First-principles data

Task: estimate the r2SCAN+rVV10 result for the reaction O-SiMe2(NMe2)* + MeOH → O-SiMe2(OMe)* + HNMe2 (co-reactant's ligand exchange; following O-H* + SiMe2(NMe2)2 → O-SiMe2(NMe2)* + HNMe2; the grafted Si is bonded to one O of the surface) on SiO₂(101) surface (α-cristobalite) bearing 4.9 OH/nm² as single silanols (1.63 nm² surface cell) (remark: not checked against measurements; includes a rearrangement after desorption; the by-product is still bonded).
Answer: desorption energy of the gaseous product -0.57 eV